DFT results

We ran r2SCAN on r2SCAN+rVV10 geometries on a Cl atom (in Cl3H2NTa; bonded to Ta; accepting 2 H bonds from N; one of 3 alike) of the adsorbed product of the step N-TaCl4* + NH2 → N-TaCl3(NH2)* + Cl (earlier: TaCl5 binds at N-H and loses Cl as HCl) on θ-TaN(0001), with a full layer of NH in the places of the next N (surface coverage 1.12 nm⁻²) (remark: an idealized termination; the product may have lower forms) and found that its ground-state Bader charge of Cl is -0.62 e, its Bader charge of Cl with the core hole (hole charge included) is 0.02 e, its increase in the adsorbate's Bader electron population with the core hole (an overestimate of the charge transfer) is 0.65 and its spread of initial-state Cl 2p3/2 binding-energy shifts over like sites (maximum minus minimum) is 0.16 eV.